Simulation summary

According to r2SCAN meta-GGA, Tc2RuPd (P63/mmc) has a mean atomic volume of 14 Å³ per atom.

At the r2SCAN meta-GGA level, La1 N1 O2 Th1 (P3m1) shows a mean atomic volume of 16 Å³ per atom.

At the r2SCAN meta-GGA level, Au6 In1 Sm1 (Fm-3m) shows a mean atomic volume of 20 Å³ per atom.

According to r2SCAN meta-GGA, Ag1 Cr2 I1 Te3 (Ima2) has a mean atomic volume of 28 Å³ per atom.

At the r2SCAN meta-GGA level, Al1 Ca2 Cl7 (C2) shows a mean atomic volume of 28 Å³ per atom.

At the r2SCAN+U level, Cr1 Na1 O4 Tl2 (Imm2) shows a mean atomic volume of 20 Å³ per atom.

At the r2SCAN+rVV10 level, B7 Be1 (Cm) shows a mean atomic volume of 7 Å³ per atom.

At the DFT (PBEsol) level, Co1 Li5 Ni2 Si4 (P-3m1) shows a mean atomic volume of 11 Å³ per atom.

At the r2SCAN meta-GGA level, Mn1 Rb1 Se2 (I-4m2) shows a mean atomic volume of 28 Å³ per atom.

At the r2SCAN+U level, Ba2 Cr1 F6 (P-1) shows a mean atomic volume of 15 Å³ per atom.

According to r2SCAN+rVV10, BiAlPoTe4 (I-4) has a mean atomic volume of 35 Å³ per atom.

According to r2SCAN meta-GGA, B6 C3 Ce2 Mg1 (P6/mmm) has a mean atomic volume of 11 Å³ per atom.